DFT results

With HSE06 on r2SCAN geometries, we obtain for an O atom (bonded to 4 In; 3.95 Å from the defect) at interstitial H (charge +1; as a hydroxyl; nearest metals Zn at 2.4 Å, In at 2.6 Å, Ga at 2.7 Å, In at 3.1 Å and In at 3.1 Å) in amorphous In-Ga-Zn oxide (In:Ga:Zn = 3:1:1) (remark: such values missed their lab check; a learned potential made the glass) a ¹⁷O NMR quadrupolar coupling parameter C_Q of -1.92 MHz. Calculations on an O atom (bonded to 3 In and 1 Ga; to 3 In without the defect; 2.81 Å from the defect) at interstitial H (charge +1; as a hydroxyl; nearest metals In at 2.5 Å, In at 2.7 Å, In at 2.7 Å, Ga at 2.7 Å and Ga at 2.8 Å) in amorphous InGaZnO4 with LAK on r2SCAN geometries (remark: such values missed their lab check; a learned potential made the glass) yield a ¹⁷O NMR quadrupolar coupling parameter C_Q of 2.81 MHz.